We ran HISS on gallium-site iridium (Ir_Ga) in gallium(III) phosphide (GaP) (net spin 0 μB at charge +2 and 1 μB at charge +1) and found that its mass-weighted displacement ΔQ between the charge states (+2/+1) is 2.11 amu^½ Å and its largest displacement of an atom between the charge states (+2/+1) is 0.13 Å. We ran HSE06-D3(BJ) on r²SCAN+rVV10 geometries on an antiparallel bilayer of GaSe-type AlS on HfS2 midway between AbC AccA and AbC BaaB stacking (sites lettered from the bottom, anions in capitals, strained to a common lattice) (remark: not checked against measurements) and found that its electrostatic potential step (vacuum above minus below) is 17.9 mV. When a nickel interstitial (Ni_i) in vanadium aluminum carbide (V2AlC) (space group P63/mmc, no. 194) is calculated with DFT-r2SCAN (remark: not checked against measurements), the solution energy (against bulk Ni) is 1.45 eV. We ran LC-ωPBE-D3(BJ)/SMD//B3LYP-D4 on the wet-etch reaction in which aqueous HF2⁻ breaks the Si-Si bond of silicon modeled as a Si(SiH3)(OH)2-SiH3 cluster (2 further explicit waters, etchant at 1 mol/L, associative path) (remark: this method missed its lab check) and found that its Gibbs energy of the reactant complex relative to the separated reactants (25 °C) is 11.5 kJ/mol, its Gibbs energy of the first transition state relative to the separated reactants (Si-F forms and 2 H transfers, 25 °C) is 49.6 kJ/mol, its Gibbs energy of the first intermediate relative to the separated reactants (adduct, 25 °C) is 33.3 kJ/mol, its Gibbs energy of the second transition state relative to the separated reactants (Si-Si breaks, 25 °C) is 74.2 kJ/mol, its Gibbs energy of the second intermediate relative to the separated reactants (with the bond broken and a new group on the center, 25 °C) is 56.2 kJ/mol and its Gibbs energy of the product complex relative to the separated reactants (25 °C) is -98.4 kJ/mol. When a short-circuited Au(111)/ZrO2(111)/Au(111) capacitor with the film in the ferroelectric Pca2_1 phase (6 cation planes thick, fcc Au strained to fit the film, abrupt single-domain model, polarization counted from cubic fluorite) is calculated with PBEsol on r²SCAN+rVV10 geometries (remark: not checked against measurements; the electrode is strained by up to 6.8%; an electrode reconstructed), the out-of-plane electric field in the film (negative if it opposes the polarization) is -1.9 MV/cm. We ran DFT-r2SCAN on the Si dangling bond backed by Si_2O, with added NH2, in the interface region of HfO2 on a Si(001) substrate (0.6 Å into the Si from interface 2, the lower (001) face of Si against HfO2) (remark: one site in one model; the passivant also bonds to other atoms; its depth differs with its charge; this method missed its lab check) and found that its N-H bond length (charge state 0) is 1.016 Å, its harmonic N-H stretch wavenumber (charge state 0) is 3502 cm-1, its anharmonic N-H stretch wavenumber (charge state 0) is 3354 cm-1, its harmonic N-D stretch wavenumber (charge state 0) is 2559 cm-1 and its anharmonic N-D stretch wavenumber (charge state 0) is 2479 cm-1. We ran RPBE//rev-vdW-DF2 on the dissociation of adsorbed SiH(CH3)3 into adsorbed Si(CH3)3 and H on Pt(111) (remark: the path may rise further; it probably has a faster way to split; only an estimate, as no saddle converged) and found that its energy of the transition state relative to the gas-phase reactant is 1.01 eV. When a C atom (in C4F5; bonded to 2 F and C; one of 2 alike) of reacted hexafluorobutadiene (split into C4F5 (on Hf and O) and F (on Hf)) on fluorinated (001)-oriented m-HfO2 slab with 7.6 bridge-bonded F atoms per nm² (coverage 0.95 per nm²) is calculated with r²SCAN ΔSCF on r²SCAN+rVV10 geometries (remark: not checked against measurements; one of several forms of this termination; the surface is metastable, as it has a lower form; other products may be lower), the core-level C 1s binding-energy shift (relative to C bonded to 2 F and C in gaseous C4F6) is -0.92 eV, the initial-state part of the C 1s shift (relative to C bonded to 2 F and C in gaseous C4F6) is 0.46 eV and the final-state (screening) part of the C 1s shift (relative to C bonded to 2 F and C in gaseous C4F6) is -1.38 eV.